trigonal Zr₅NbN₆ (space group P3̄m1, #164) by MACE-MPA-0 (machine-learned potential) → bulk modulus 258 GPa
rutile GeO2 (space group P42/mnm) by PET-OMAD-S+D3(BJ) (machine-learned potential) → bulk modulus 235 GPa [observed: bulk modulus = 265 GPa (rutile)]
monoclinic Al₃Nb₃N₈ (space group Pm, #6) by SevenNet-l3i5 (machine-learned potential) → bulk modulus 117 GPa
anti-K2NiF4-type Ca₄Bi₂O by PET-OMat-S (machine-learned potential) → bulk modulus 44 GPa